Calculated properties

Calculations on an O vacancy holding one H in amorphous InGaZnO4 of low density (4.75 g/cm³) with HISS (remark: a learned potential made the glass; not checked against measurements) yield a standard deviation over sites of the reaction energy per H for filling the vacancy from H2 gas, charge state 0 empty and +1 filled, Fermi level at the CBM of 0.52 eV and a standard deviation over sites of the reaction energy per H for filling the vacancy from H2 gas, charge state +2 empty and +1 filled, Fermi level at the CBM of 0.52 eV.